Simulation summary

formula & system & functional & remark & result \\
\hline
α-cristobalite SiO2(101) surface with 4.9 single silanol groups per nm² & band of the Si-O stretch of OH bonded to Si (mixed with the motion of the slab's own bonds; the 3rd highest in wavenumber of 3 such; one mode per cell) at the reacting site after the step O-H* + Si(nPr)(OMe)3 → O-Si(nPr)(OMe)2* + MeOH, 1.6 nm² per periodic cell & r²SCAN+rVV10 & such values missed their lab check in r2SCAN+rVV10; the product may have lower forms & harmonic wavenumber 908 cm-1; harmonic wavenumber with D in place of H 913 cm-1 \\
bare Si(001) slab with the (2×1) reconstruction & band of the bend of SiH bonded to two Cl and Ge (the lower in wavenumber of 2 such; one mode per cell) at the reacting site after the step SiH2Cl2(g) → SiHCl2* + H* (at the two atoms of one dimer (bare Si and bare Ge)), 2.4 nm² per periodic cell & r²SCAN+rVV10 & the product may have lower forms & harmonic wavenumber 736 cm-1; harmonic wavenumber with D in place of H 560 cm-1 \\
β-Si3N4 & H interstitial next to the O interstitial, charge +1, C1 symmetry, local vibrational mode: the highest of 2, mainly a stretch of O-H & RPBE at r²SCAN's lattice & - & harmonic wavenumber 3369 cm-1 \\